| Formula | Space group | System | Theory | Result |
|---|---|---|---|---|
| tetragonal Al$_{3}$AsSb$_{2}$ | I$\bar{4}$m2 | uniaxially strained by -3% along [001] | DFT (r2SCAN) | lowest optical phonon at the zone centre (negative if imaginary) 66.87 cm⁻¹; mean lattice thermal conductivity at 300 K 40.91 W/(m K); lattice thermal conductivity across the c axis at 300 K 45.82 W/(m K); mean lattice thermal conductivity at 300 K with a single isotope of each element 42.05 W/(m K) |
| rhombohedral BeHgZn2S4 | R3m | +0.75% uniaxial strain along [1-100] | DFT (r2SCAN) | lowest optical phonon at the zone centre (negative if imaginary) 28.37 cm⁻¹; mean electronic relative permittivity 6.004; long-wavelength refractive index (mean over directions) 2.450 |
| orthorhombic AlBAsSb | Pmm2 | - | PET-MAD-S 1.6 (machine-learned potential) | lowest optical phonon at the zone centre (negative if imaginary) 113.9 cm⁻¹ |
| orthorhombic ordered ScSi$_{0.5}$Ge$_{0.5}$ | Amm2 | under +1.12% shear between [010] and [001] | DFT (PBEsol) | lowest optical phonon at the zone centre (negative if imaginary) 149.6 cm⁻¹ |